Calculated properties

a pair of neutral Ar and Cu atoms in vacuum (lowest state found, referenced to the free atoms) was studied in scalar-relativistic PBE0 (remark: not checked against measurements), where its interaction energy (0.5 Å apart) equals 1004.2 eV, its interaction energy (0.6 Å apart) equals 543.6 eV, its interaction energy (0.7 Å apart) equals 299.9 eV, its interaction energy (0.8 Å apart) equals 175.5 eV, its interaction energy (0.9 Å apart) equals 108.6 eV and its interaction energy (1 Å apart) equals 69.73 eV.
Within PBE0-D3(BJ)//ωB97X-D3(BJ), polar dissociation of [ZnBr<sub>2</sub>]2(g) into ZnBr<sub>2</sub>⁺ and ZnBr<sub>2</sub>⁻ by electron impact (remark: not checked against measurements) is found to have a thermochemical threshold energy at 0 K of 10.19 eV.
The etch step CHF3(g) → CHF2 (on 1 Rh) + F (on 1 Rh) (CHF3 breaking its C-F bond) on pristine Rh(111) surface (0.99 nm² supercell) was studied in transition-state theory on RPBE//r2SCAN+rVV10 (remark: not checked against measurements; a lower path may exist; its electronic state is in doubt; r2SCAN+rVV10's magnetism here may be an artefact), where its log10 of the rate of crossing the barrier in s⁻¹ (from the gas at 1 Torr, per free site, 25 °C) equals -33.5, its log10 of the rate of crossing the barrier in s⁻¹ (from the gas at 1 Torr, per free site, 250 °C) equals -17.6 and its log10 of the rate of crossing the barrier in s⁻¹ (from the gas at 1 Torr, per free site, 600 °C) equals -8.8.
Within DFT (r2SCAN), a freestanding 0.95 nm (11-20) film of Ru (P6<sub>3</sub>/mmc, No. 194) (conduction along [0001] at 300 K, 7 atomic planes thick) (remark: not checked against measurements; magnetic here, unlike the bulk, perhaps spuriously; functionals differ widely on its moments) is found to have a ballistic conductance per width of 13.9 G₀/nm, a ballistic conductance per cross-sectional area of 1.13 ×10¹⁵ S/m², a ratio to the bulk's ballistic conductance per area of 0.675, a ratio to the bulk's conductivity (at the same constant relaxation time) of 0.361 and a share of the ballistic conductance in the majority spin channel of 50 %.
CHF<sub>3</sub> adsorbed on TiN(111) with O occupying all sites of the next N layer (molecular adsorbate, areal density 1.08 nm⁻²) was studied in r2SCAN+rVV10 (remark: an idealized termination), where its net Bader charge on the adsorbate equals -0.01 e and its work function change on adsorption equals 0.17 eV.
Within r2SCAN with HSE06 band edges, interstitial W in α-AlF3 (R-3c) (with the pure elements as reservoirs) (remark: a lower state may be missing; an unsure finite-size correction; not checked against measurements) is found to have a formation energy with Fermi level in mid gap of 7.44 eV and a most stable charge with Fermi level in mid gap of 2 e.
B on As's site in zinc-blende GaAs (F-43m) (charge -2, no free-carrier scattering, 1e20 defects/cm³) was studied in r2SCAN + T-matrix and Boltzmann transport (remark: this method missed its lab check on dopants that give free carriers), where its lattice thermal conductivity at 300 K (with only the defect's mass change) equals 35.9 W/(m K).
Within LAK + Boltzmann transport with a constant mean free path, NbPSe (Immm) (r2SCAN structure, axes a < b < c) (remark: the same calculation in r2SCAN missed its lab check; so anisotropic that a polycrystal's value can lie far from the mean) is found to have an apparent carrier density from the size of the mean Hall coefficient at 295 K of 1.01 ×10²² cm⁻³ and a Hall mobility at 295 K per nm of mean free path of 2.34 cm²/(V s).
Within HSE06 on r2SCAN geometries, an O atom (neighbours Ga at 1.84 Å (which has 5 O), Zn at 1.88 Å (4 O), In at 2.09 Å (5 O); 2.75 Å from the defect) at interstitial H (charge -1; as H on metal; nearest metals In at 1.9 Å, In at 1.9 Å, Ga at 3.2 Å, Ga at 3.2 Å and Zn at 3.3 Å) in low-density a-InGaZnO<sub>4</sub> (ρ = 4.75 g/cm³) (remark: such values missed their lab check; a learned potential made the glass; usually not the lowest form at this charge; includes a lasting rearrangement of the glass) is found to have a quadrupole coupling C_Q of ¹⁷O of 5.03 MHz and a field-gradient asymmetry η of 0.57.
The reaction Ru(PhEt)(Et-chd) → Ru(PhEt)* + Et-chd (Ru(PhEt)(Et-chd) = (1-ethyl-1,4-cyclohexadiene)(ethylbenzene)ruthenium) on methyl-functionalized amorphous SiO<sub>2</sub> (model of SiOCH) with 2.8 Si-CH<sub>3</sub>/nm² and 1.4 OH/nm² (supercell area 1.45 nm², p<sub>gas</sub> = 10 Pa) was studied in transition-state theory on optB88-vdW//r2SCAN+rVV10 (remark: r2SCAN+rVV10 missed its lab check on sticking probabilities; a lower path may exist; an upper limit; from a constrained structure, not a true saddle; one patch of a glass that a learned potential made; the slab may have a lower form; with estimated vibrations), where its Arrhenius activation energy of the reaction from the adsorbed state (250 °C) equals 1.80 eV, its log10 of the rate constant of the reaction from the adsorbed state in s⁻¹ (250 °C) equals -5.3 and its log10 of the reaction probability per collision (250 °C) equals -14.0.
Within r2SCAN+rVV10, Y,Sc-codoped polar orthorhombic (Pca2_1) ZrO<sub>2</sub> with Y on 6.25% and Sc on 6.25% of the cation sites and compensating vacancies on 3.12% of the O sites (cell and ions relaxed to zero stress, single Zr<sub>28</sub>Y<sub>2</sub>Sc<sub>2</sub>O<sub>62</sub> SQS cell, single-domain state, 1 along the long axis, 3 along P measured from the fluorite phase) (remark: not checked against measurements; a more distorted form of the stress-free polar phase is lower) is found to have an elastic constant C11 of 342 GPa, an elastic constant C22 of 371 GPa, an elastic constant C33 of 380 GPa, an elastic constant C23 of 129 GPa, an elastic constant C13 of 115 GPa and an elastic constant C12 of 144 GPa.
Within HSE06 on r2SCAN geometries, As_Te at the (111) CTB in Cd1 Te1 (F-43m, No. 216) (rotational twin, charge state -1) (remark: not checked against measurements) is found to have a segregation energy (on the site nearest the fault plane, negative if bound, from the side of the polar fault on which the guest's energy is lower) of 0.015 eV and a segregation energy (on the lowest site near the fault, negative if bound, from the side of the polar fault on which the guest's energy is lower) of 0.007 eV.
A gain peak (mostly the symmetric Si-H stretch of SiH2 bonded to Cl and Si) in the infrared difference spectrum (after less before, reacting groups only, field normal to the surface, 20 cm-1 line width) of the step SiH2Cl2(g) → SiH2Cl* + Cl* (at the two atoms of one dimer (bare Si and bare Si)) on (001) face of silicon (2×1 structure, rest of the surface covered with H) (2.4 nm² surface cell) was studied in r2SCAN+rVV10 (remark: not checked against measurements; this method's intensities are noisy on Si and Ge, and weak ones by twofold or more; the product may have lower forms), where its infrared intensity gained (per cell, as that of one line of the same height) equals 5.1 km/mol.
an unsupported w-ZnO(0001) film (P6_3mc, 4 cation layers) (2×2 supercell, 2 OH⁻ adsorbed on the positive surface and as many H⁺ on the negative surface per 36 Å² cell) was studied in r2SCAN+rVV10 (remark: not checked against measurements; sensitive to the arrangement of H; the k-mesh can miss a band edge), where its ionisation energy (polarization's positive face) equals 4.24 eV, its ionisation energy (polarization's negative face) equals 4.98 eV, its electron affinity (polarization's positive face) equals 2.68 eV, its electron affinity (polarization's negative face) equals 3.42 eV and its theoretical band gap (counting any surface states) equals 1.56 eV.
The complex formed by N incorporated on the O sublattice and N incorporated on the O sublattice in baddeleyite-type HfO<sub>2</sub> (charge +3, spin 1/2, on the O site with 3 Hf at a mean 2.08 Å and the O site with 3 Hf at a mean 2.08 Å, about C1 symmetry, nucleus: O with 4 Hf at 2.14 to 2.26 Å, 2.98 Å from the atom with the most spin) was studied in hybrid DFT (HSE06), where its isotropic ¹⁷O hyperfine coupling a equals -2.82 MHz, its axial ¹⁷O hyperfine coupling b (A∥ = a + 2b) equals -2.14 MHz, its quadrupole coupling eQVzz/h of ¹⁷O equals -0.54 MHz, its field-gradient asymmetry η equals 0.72, its net spin on the atom (in its Voronoi cell) equals 0.013 electrons and its net p spin on the atom (in its PAW sphere) equals 0.009 electrons.
A Zn atom (bonded to 4 O; 3.96 Å from the defect) at an O vacancy holding one H (charge -1; as H on metal; the missing O was bonded to 2 In, 1 Ga and 1 Zn; nearest metals In at 1.8 Å, In at 1.9 Å, In at 2.7 Å, In at 3.3 Å and Ga at 3.6 Å) in non-crystalline In–Ga–Zn oxide with [In]:[Ga]:[Zn] = 5:1:3 was studied in LAK on r2SCAN geometries (remark: such values missed their lab check; a learned potential made the glass; it may ionize in a larger cell; metals trap two of the electrons, and in HSE06 such forms are almost never as stable as charge +1), where its quadrupole coupling C_Q of ⁶⁷Zn equals 13.4 MHz.
The silicon recoil atom in N4 Si3 (β-Si<sub>3</sub>N<sub>4</sub> crystal structure, CN = 4 (N), 182-atom box at 0 K, [-0.23 -0.31 0.54 1] recoil, 41° from a direct hit on a bonded neighbour, N atom 3.8 Å downrange at a lateral offset of 0.8 Å) was studied in r2SCAN molecular dynamics (remark: not checked against measurements; run without spin, though a magnetic state lies lower), where its energy stored in the relaxed damage (after a recoil of 56.3 eV) equals 14.99 eV.
Si-site P at a perfect (undissociated) screw dislocation in C1 Si1 (F-43m, No. 216) (Burgers vector 1/2⟨110⟩, line along ⟨110⟩, core structure: glide set, reconstructed with a double period, one defect per 12.3 Å of line) was studied in HSE06 on r2SCAN geometries (remark: the same calculation in r2SCAN missed its lab check in Si), where its binding energy to the dislocation (positive if they attract, charge +1) equals 0.49 eV.
Within DLPNO-CCSD(T)/CBS//B3LYP-D4 plus ωB97M-V/SMD solvation, the reaction Ge(SiH<sub>3</sub>)F<sub>2</sub>-H + F⁻ (Ge-H cleavage, aqueous, SiGe cluster model) (microsolvated by 3 extra waters, 1 mol/L etchant, associative route) (remark: this method missed its lab check; ωB97M-V's barriers for Ge and SiGe are far above those from measured etch rates) is found to have a Gibbs energy barrier at 25 °C (largest rise from the reactants or any minimum reached first) of 171.6 kJ/mol and a log10 of the Eyring rate per bond in s⁻¹ (25 °C, 1 mol/L of etchant) of -17.3.
polar orthorhombic (Pca21) Hf0.5Zr0.5O2 with Mg on 3.12% of the cation sites and compensating vacancies on 1.56% of the O sites ((001) film at +1% biaxial strain, one quasi-random Zr16Hf15MgO63 cell, single domain, axis 1 the long one and 3 along the polarization as counted from fluorite) was studied in DFT (r2SCAN) (remark: not checked against measurements), where its piezoelectric constant e33 equals -1.56 C/m², its piezoelectric constant e31 equals -2.39 C/m², its piezoelectric constant e32 equals -1.74 C/m², its piezoelectric constant e15 equals -0.43 C/m² and its piezoelectric constant e24 equals 0.57 C/m².
O-vacancy defect near the interface of an amorphous Hf<sub>0.5</sub>Zr<sub>0.5</sub>O<sub>2</sub> film on amorphous SiO<sub>2</sub> (a-Hf<sub>0.5</sub>Zr<sub>0.5</sub>O<sub>2</sub>, 5.6 Å from interface 1, 3-Zr-bonded site, E<sub>F</sub> at a-Hf<sub>0.5</sub>Zr<sub>0.5</sub>O<sub>2</sub> VBM, chemical potential from the O<sub>2</sub> molecule) was studied in HISS (remark: one site in one model; not converged with the cell's size; not checked against measurements), where its formation energy (charge -1) equals 11.74 eV.
Within r2SCAN+rVV10, substitutional Ti on the Zr site in freestanding 1T-ZrS<sub>2</sub> monolayer (remark: a lower bound, as the guest's own compounds aren't counted; not checked against measurements) is found to have a formation energy when neutral (Zr-rich, with Ti from hcp Ti) of 1.07 eV and a formation energy when neutral (S-rich, with Ti from hcp Ti) of -4.12 eV.
The solute Al on the (111) surface of Cu (Fm-3m) (unreconstructed, with the A step (close-packed, with a square microfacet), on the vicinal (557) surface with terraces 12.4 Å wide, one Al per 7.6 Å of step) was studied in RPBE on rescaled PBEsol geometries (remark: not checked against measurements; the binding is too near zero to tell its sign), where its binding energy to the step (from its best terrace site to its best step site, positive if it gathers at steps) equals -0.02 eV, its change in the step energy per length (on moving the Al from the terrace to the step) equals 3 meV/Å, its log10 of the ratio of its best step site's occupancy to its best terrace site's (dilute Boltzmann estimate at 25 °C) equals -0.3, its log10 of the ratio of its best step site's occupancy to its best terrace site's (dilute Boltzmann estimate at 200 °C) equals -0.2 and its log10 of the ratio of its best step site's occupancy to its best terrace site's (dilute Boltzmann estimate at 400 °C) equals -0.1.
Within r2SCAN on r2SCAN+rVV10 geometries, the reaction Si-N + HF → Si-F + H-N of one molecule with one Si-N bond in a-SiBCN (8 at.% H, Si<sub>28</sub>B<sub>24</sub>N<sub>54</sub>C<sub>8</sub>H<sub>10</sub> supercell) (one typical site with d(Si–N) = 1.74 Å, CN(attacked Si) = 4 N, CN(leaving N) = 1 B + 2 Si, angles at N = 116° and 121° to this bond) (remark: barely checked against measurements; the glass is a bond-switching model; other bonds change too; this glass's gap and easiest reactions may be those of defects; probably about 0.2 eV too low, to judge by coupled cluster on molecules; the attacked bond doesn't fully break) is found to have a transition-state energy (relative to the free gas and the empty glass) of 0.97 eV and an activation barrier (from the molecule's lowest state beside the bond) of 0.69 eV.